Simulation summary

bare RuAl(110) surface, surface Ru atom (bonded to 6 Al and 4 Ru, and to Cl of the adsorbate; level with the adsorbate-free surface's top heavy atom; one of 4 alike) beside reacted PCl3 (split into P (on Al and Ru) and 3 × Cl (on Al and Ru)), coverage 1.00 per nm²; RPBE ΔSCF on r2SCAN+rVV10 geometries (remark: its lab check passed, but had no case like this; its calibration, in a metal, may not carry over; other products may be lower); Ru 3d5/2 core-level binding energy relative to EF (calibrated against one experimental peak): 278.69 eV
amorphous indium gallium zinc oxide with an atomic ratio of In:Ga:Zn = 1:3:2, O atom (bonded to 3 Ga at 1.83 to 1.96 Å), defect-free, quenched sample 1; DFT (r2SCAN) (remark: such values missed their lab check; a learned potential made the glass); ¹⁷O quadrupole coupling constant (C_Q): 4.40 MHz; quadrupolar asymmetry: 0.51